Computed values

We ran r2SCAN meta-GGA on the 1L-MoS2–a-HfSiO4 interface (remark: a learned potential made the glass; this method failed its lab check) and found that its density of the dielectric is 5.170 g/cm3 and its electronic contribution to the insulator's dielectric constant is 2.932.
We ran r2SCAN+rVV10 on Ti2AlC (0001) (P63/mmc)/SrCaGe (001) (Pnma) and found that its minimum distance across the interface d_min is 2.69 Å and its interfacial dipole energy is 2.58 eV.